DFT results

reaction Pt(MeCp)(CH3)3* + H* → Pt(CH3)3* + MeCpH* on Si-terminated PtSi(011) (axes b < a < c), MeCpH: 1-methylcyclopentadiene
functional: harmonic transition-state theory on optB88-vdW//rev-vdW-DF2
remark: the same calculation in rev-vdW-DF2 missed its lab check on barriers; the saddle is only one stage's, and another may be higher; a much lower path may exist; DFT didn't follow the whole path
log10 of the forward rate constant in s⁻¹ (200 °C, per site at unit coverages): -4.0
log10 of the forward rate constant in s⁻¹ (300 °C, per site at unit coverages): -1.3
log10 of the forward rate constant in s⁻¹ (400 °C, per site at unit coverages): 0.6
log10 of the backward rate constant in s⁻¹ (300 °C, per site at unit coverages): -17.8

dissociation of adsorbed CH$_{3}$CC into adsorbed CH$_{2}$CC and H on the Al/Sc-terminated Al$_{3}$Sc(111) surface
functional: harmonic transition-state theory on RPBE//rev-vdW-DF2
log10 of the forward rate constant in s⁻¹ (200 °C): 5.2
log10 of the forward rate constant in s⁻¹ (300 °C): 6.6
log10 of the forward rate constant in s⁻¹ (400 °C): 7.7
log10 of the backward rate constant in s⁻¹ (300 °C, per site at unit coverages): 8.0

elementary step N$_{2}$H$_{4}$* + F* → NH$_{2}$NH* + HF* on Ir(211)
functional: harmonic transition-state theory on RPBE//rev-vdW-DF2
log10 of the forward rate constant in s⁻¹ (200 °C, per site at unit coverages): 10.6
log10 of the forward rate constant in s⁻¹ (300 °C, per site at unit coverages): 10.9
log10 of the forward rate constant in s⁻¹ (400 °C, per site at unit coverages): 11.1
log10 of the backward rate constant in s⁻¹ (300 °C, per site at unit coverages): 12.7

RhCl(PF₃)* ⟶ Rh(PF₃)* + Cl* at the Si-terminated (011) facet of RhSi (MnP structure type, lattice constants b < a < c)
functional: harmonic transition-state theory on r2SCAN+rVV10//rev-vdW-DF2
remark: the same calculation in rev-vdW-DF2 missed its lab check on barriers
log10 of the forward rate constant in s⁻¹ (200 °C): 8.2
log10 of the forward rate constant in s⁻¹ (300 °C): 9.0
log10 of the forward rate constant in s⁻¹ (400 °C): 9.6
log10 of the backward rate constant in s⁻¹ (300 °C, per site at unit coverages): 7.8